First-principles data

Q: What does DFT (r2SCAN) give for RbBr3 in C2/m?
A: The mass density is 3.52 g/cm^3 and the cohesive energy Ec is 2.21 eV atom⁻¹.

Task: estimate the r2SCAN+rVV10 result for SrWP2 in P31m.
Answer: formation energy per atom -0.57 eV atom⁻¹

Q: What does PBEsol, from the optical spectrum give for orthorhombic Ba2PtCuP2 in Pmm2, #25 (wavelength: 633, thickness: 10)?
A: The Drude plasma frequency is 3.13 eV.

Q: What does DFT (r2SCAN) give for rhombohedral LiSnP in R-3m, #166?
A: The net magnetization is 0.00 μB/atom.

Q: What does hybrid DFT (HSE06) give for trigonal LiCrSe2 in P-3m1, #164?
A: The calculated energy band gap is 1.42 eV.

Q: What does DFT (r2SCAN) give for BaGa6 in Cmmm?
A: The formation energy per atom is -0.28 eV atom⁻¹.

Q: What does DFT (r2SCAN) give for hexagonal ScNbP2 in P63/mmc, #194?
A: The formation energy per atom is -1.30 eV atom⁻¹.

Task: estimate the hybrid DFT (HSE06) result for orthorhombic Pb4O3I2 in C222, #21.
Answer: calculated smallest direct gap 1.70 eV

Task: estimate the DFT (r2SCAN) result for cubic Ti6AuSb in Pm-3, #200.
Answer: mass density 7.40 g/cm^3, formation energy ΔEcp relative to the most competing phases 1 meV/atom, cohesive energy Ec 4.67 eV atom⁻¹ and density of states at the Fermi energy 0.73 per eV per atom

Q: What does the Bethe-Salpeter equation (on r2SCAN's bands) give for AgCaF3 in R3c?
A: The lowest singlet exciton binding energy from the Bethe–Salpeter equation is 1.760 eV and the singlet–triplet energy gap ΔEST is 425.4 meV.

Q: What does r2SCAN+rVV10 give for tetragonal Tl4SnSe3 in I4/mcm, #140?
A: The width of the energy window where the principal components of Re ε differ in sign is 0.00 eV, the CIELAB chroma is 4, the CIELAB lightness is 76, the CIELAB a* is 0.00, the b* is -4 and the solar absorptance of a flat surface is 52 %.

Q: What does r2SCAN+rVV10 give for monoclinic In(NH3)2F3 in C2/m, #12?
A: The mass density is 3.10 g/cm^3, the formation energy ΔEcp relative to the most competing phases is -8 meV/atom and the cohesive energy Ec is 3.68 eV atom⁻¹.

Task: estimate the DFT (r2SCAN) result for orthorhombic ordered Ta0.5Nb0.5B2 in Immm, #71.
Answer: root-mean-square Fermi speed ⟨v_F²⟩^(1/2) 8.65 10⁵ m/s

Task: estimate the r2SCAN+rVV10 result for Rb2SnCl4 in C2/m.
Answer: mean atomic volume 30.6 Å³/atom

Task: estimate the DFT-PBEsol result for RuPtBe2 in Fm-3m.
Answer: room-temperature resistivity 8.4 μΩ-cm

Task: estimate the DFT (r2SCAN) result for K2Zn(CO3)2 in P-4.
Answer: mass density 2.18 g/cm^3, formation energy ΔEcp relative to the most competing phases 95 meV/atom and cohesive energy Ec 4.89 eV atom⁻¹

Q: What does DFT (r2SCAN) give for K2(NO2)I in Cm?
A: The calculated energy band gap is 3.15 eV.

Task: estimate the DFT (r2SCAN) result for triclinic K2P2O5 in P-1, #2.
Answer: mass density 2.39 g/cm^3, formation energy ΔEcp relative to the most competing phases 58 meV/atom and cohesive energy Ec 4.81 eV atom⁻¹

Task: estimate the DFT (r2SCAN) result for tetragonal PaUN2 in P4/mmm, #123.
Answer: mass density 13.83 g/cm^3, cohesive energy Ec 6.99 eV atom⁻¹ and density of states at the Fermi energy 0.868 per eV per atom

Task: estimate the hybrid DFT (HSE06) result for K2TiP2 in Ibam.
Answer: calculated energy band gap 1.09 eV

Task: estimate the DFT (r2SCAN) result for tetragonal ordered LiCd0.75Zn0.25P in I-42m, #121.
Answer: mean atomic volume 17.9 Å³/atom

Q: What does DFT-PBEsol give for hexagonal SrNiP in P-6m2, #187?
A: The λ⟨ω²⟩ is 171 meV² and the logarithmic average phonon frequency ω_log is 19.9 meV.

Q: What does DFT (r2SCAN) give for wurtzite lithium chloride?
A: The mass density is 1.72 g/cm^3, the formation energy ΔEcp relative to the most competing phases is -2016 meV/atom and the cohesive energy Ec is 3.51 eV atom⁻¹.
As measured, LiCl (Fm-3m) has a cohesive energy of 682 kJ/mol (heats of formation). As measured, LiCl (rock salt, Fm-3m) has a density of 2.068 g/cm³ (295 K, X-ray density).

Task: estimate the r2SCAN+rVV10 result for hexagonal ZrNbTe2 in P-6m2, #187.
Answer: mean atomic volume 22.7 Å³/atom

Q: What does hybrid DFT (HSE06) give for triclinic Li4TeO5 in P-1, #2?
A: The optical dielectric constant is 3.09, the frequency of the lowest-lying optic mode at the zone centre is 77 cm-1 and the maximum zone-center phonon frequency with LO-TO splitting is 816 cm-1.

Q: What does r2SCAN+rVV10, averaged at 300 K give for anti-CdCl2-type cesium oxide?
A: The average hole effective mass is 2.945 mₑ.

Task: estimate the PBEsol, harmonic result for epsilon-TiH2 in I4/mmm (element: H).
Answer: softest optical mode frequency at q = 0 in GGA-PBEsol (negative if unstable) 1144 cm-1, PBEsol maximum zone-center phonon frequency without the nonanalytic term 1372 cm-1, PBEsol-calculated frequency of the lowest-lying cell-doubling phonon (negative for an unstable mode) 171 cm-1, GGA-PBEsol frequency of the leading phonon instability (negative, 0 if absent) 0 cm-1, highest phonon frequency calculated with PBEsol 1399 cm-1 and PBEsol mean phonon frequency ⟨ω⟩ 922 cm-1

Q: What does DFT-PBEsol give for Na2LiF3 in C2/c?
A: The net magnetization is 0.00 μB/atom.

Task: estimate the DFT (r2SCAN) result for RbSnF3 in P21/m.
Answer: mass density 3.99 g/cm^3, formation energy ΔEcp relative to the most competing phases 2 meV/atom and cohesive energy Ec 4.03 eV atom⁻¹

Task: estimate the r2SCAN+rVV10 result for rhombohedral PbAl3Te4 in R-3m, #166.
Answer: net magnetization 0.00 μB/atom

Task: estimate the r2SCAN with independent particles and HSE06's gap result for zircon-type ScAsO4 in I41/amd.
Answer: Abbe no. 45.5

Q: What does HSE06+D3 give for NaTaTe2 in P63/mmc?
A: The net magnetization is 0.00 μB/atom.